First-principles data

Q: What does r2SCAN+rVV10//rev-vdW-DF2 give for Si-terminated TiSi(210) (unit cell with b < c < a) with an adsorbed layer of C6H6 (surface cell area 1.95 nm²) (remark: not checked against measurements)?
A: The average chemisorption or physisorption energy per adsorbate at 4.1 per nm², negative if bound is -0.66 eV.

Task: estimate the ωB97M-V without VV10//ωB97X-D3(BJ) result for gaseous MnO2F (name: fluorodioxomanganese) (remark: a ground state's spin is unsure).
Answer: permanent electric dipole moment 0.38 D

Q: What does ωB97X-D3(BJ) give for gaseous GaCl(NH2)2 (name: diamidochlorogallium)?
A: The Hirshfeld charge on Ga is 0.55 e, the Hirshfeld charge on Cl is -0.24 e and the net Hirshfeld charge per NH₂ group is -0.16 e.

Task: estimate the rev-vdW-DF2//r2SCAN+rVV10 result for the reaction Si(nPr)(OMe)3 → Si(nPr)(OMe)2* + OMe* (Si(nPr)(OMe)3 = trimethoxy(propyl)silane) on clean (001) surface of C54-type TiSi2 (1.57 nm² supercell) (remark: not checked against measurements; other bonds change too; the slab has a lower form).
Answer: ΔE_rxn (separated reactants → adsorbed products) -2.15 eV

Q: What does HISS give for V_O in monoclinic hafnia (oxygen site having 4 hafnium neighbours, mean distance 2.20 Å, excess of spin-up over spin-down worth 1 μB at charge +1 and 0 μB at charge 0, charge +1 relaxed to a metastable form) (remark: the host also self-traps holes; such barriers missed their lab check, and real ones can be far lower)?
A: The Marcus barrier for valence-band hole capture by the 0 charge state is 2.48 eV.

Task: estimate the DFT (PBEsol) result for t-phase ZrO2 (P42/nmc) doped with 12.5% Ga (cation-site basis) and 6.25% F (anion-site basis) (fully relaxed Zr28Ga4O60F4 supercell, one special quasi-random structure) (remark: the same calculation in r2SCAN+rVV10 missed its lab check; the tetragonal cell is distorted, and is tetragonal only on average).
Answer: mean static k value at fixed strain 34.1, smallest eigenvalue of the static ε_r tensor at zero strain change 19.6, intermediate principal static κ at fixed strain 40.6 and greatest principal value of the static relative permittivity tensor at zero strain change 42.0

Task: estimate the transition-state theory on rev-vdW-DF2//r2SCAN+rVV10 result for the reaction N-H* + Hf(NMe2)4 → N-Hf(NMe2)3* + HNMe2 (Hf(NMe2)4 = tetrakis(dimethylamido)hafnium) at a full inhibitor layer of benzotriazole (bound by benzotriazole + NH2* → C6H4N3* + NH3; 3.4 per nm²) on amorphous Si3N4 with 4.3 NH2 and 4.3 NH per nm² (1.16 nm² cell, gas at 10 Pa) (remark: not checked against measurements; from a constrained structure, not a true saddle; its edge-sharing tetrahedra may be unusually reactive; one patch of a glass that a learned potential made; the slab has a lower form; with estimated vibrations).
Answer: log10(k/s⁻¹) from the adsorbed state at 250 °C -32.4

Task: estimate the rev-vdW-DF2//r2SCAN+rVV10 result for the reaction [C5H7O2]* + Ru(C6H6)(chd) → [C5H7O2]Ru(C6H6)* + chd (Ru(C6H6)(chd) = (benzene)(1,3-cyclohexadiene)ruthenium) at a full inhibitor layer of acetylacetone (enol) (bound by Hacac → C5H7O2* + ½ H2; 3.4 per nm²), less one molecule per cell, on TiN (100), bare (1.78 nm² supercell) (remark: not checked against measurements; a higher saddle may lie on the way; from a constrained structure, not a true saddle).
Answer: transition-state energy relative to the separated reactants 2.70 eV